PBEsol gives the band of the Si-Cl stretch of Cl bonded to Si (one mode per cell) at the reacting site after the step SiHCl3(g) → SiHCl2* + Cl* (at two neighbouring top atoms (bare Si and bare Si)) on otherwise H-terminated Si(111) (lateral cell size 1.2 nm²) (remark: the product may have lower forms) a bond length averaged over the stretching bonds of 2.087 Å. r2SCAN with semicore states gives an O atom (bonded to 2 Ga and 1 Zn at 1.87 to 1.98 Å) in amorphous InGaZnO_x (In/Ga/Zn molar ratio 2/3/1) (pristine, quenched model 7) (remark: such values missed their lab check; a learned potential made the glass) a ¹⁷O quadrupolar coupling constant C_Q of 5.80 MHz. r2SCAN+rVV10//rev-vdW-DF2 predicts that the reaction SiH2I2* → SiHI2* + H* on Ni-terminated δ-Ni2Si(100) (axes b < a < c) precovered with 5.7 Cl per nm² (1.05 nm² cell) (remark: not checked against measurements; an adsorbed state may be short-lived; it may split as it lands) has a ΔE_r (each adsorbed species calculated separately) of -0.79 eV. HSE06 on r2SCAN+rVV10 geometries gives a free-standing (101) slab of polar orthorhombic (Pca21) ZrO2 with 6 cation layers (polar axis [001], positive face: F⁻ added, negative face: O → F, 1 each per 37 Å²) (remark: not checked against measurements; the bare film is only metastable) a ΔE_rxn per surface charge pair for bare slab + HF → modified slab + H2O of -3.537 eV and a ΔIP vs. bare film (bulk VBM reference, mean of both surfaces) of 0.78 eV. rev-vdW-DF2 predicts that decomposition of adsorbed CH3OH to adsorbed CH3 and adsorbed OH on Mo(110) with 8.0 preadsorbed O atoms per nm² (simulation cell of 1.12 nm² in the surface plane) has a breaking C-O bond distance at the TS of 2.25 Å, a rigid-slab imaginary frequency at the first-order saddle point, given as a positive number of 258 cm⁻¹, a net atomic Bader charges summed over the adsorbate in the transition state of -0.34 e and a ZPE correction to the forward barrier of -0.18 eV. RPBE//rev-vdW-DF2 predicts that atomic O adsorbed on Ir(111) precovered with 1.9 hfac per nm² (1.61 nm² cell, hfac: hexafluoroacetylacetonate) (remark: the same calculation in rev-vdW-DF2 missed its lab check on clean surfaces) has an E_f (vs. H2O(g), H2(g)) of 1.03 eV. RPBE predicts that Al_4 cluster on the clean RuO2(110) surface (unreacted on the surface) (remark: the same calculation in r2SCAN+rVV10 missed its lab check; a larger cell may hold a lower, longer shape; rests on an intact structure that is metastable against reacting with the surface; the slab's magnetism may be an artefact) has a heaped or upright minus flat-lying energy difference of 0.71 eV. RPBE//rev-vdW-DF2 predicts that the reaction SiHCl3* → SiHCl2* + Cl* on Si-terminated Mo3Si(110) precovered with 8.9 Si per nm² (1.35 nm² cell) has a transition-state energy relative to the separately adsorbed products of 1.69 eV and a saddle-point energy with respect to the gaseous reactant of 1.12 eV.